Calculated properties

α-potassium acid fluoride
functional: r2SCAN+rVV10
magnetization M: 0.00 μ_B/atom

Ba2Pt intermetallic (space group Cmcm)
functional: DFT-PBE
magnetization M: 0.00 μ_B/atom

caesium hexafluorohafnate (Cs2HfF6) (space group P-3m1)
functional: r2SCAN+rVV10
magnetization M: 0.00 μ_B/atom

lead bismuth oxyiodide (PbBiO2I) (space group I4mm)
functional: rev-vdW-DF2
magnetization M: 0.00 μ_B/atom

AcPtInSn2 (space group Imm2)
functional: DFT-r2SCAN
magnetization M: 0.00 μ_B/atom

PdAl3 (space group Pnma)
functional: DFT-r2SCAN
magnetization M: 0.00 μ_B/atom

scheelite-type HfSiO4 (space group I41/a)
functional: r2SCAN+rVV10
magnetization M: 0.00 μ_B/atom

PbGe3O6 (space group P-3)
functional: HSE06+D3
magnetization M: 0.00 μ_B/atom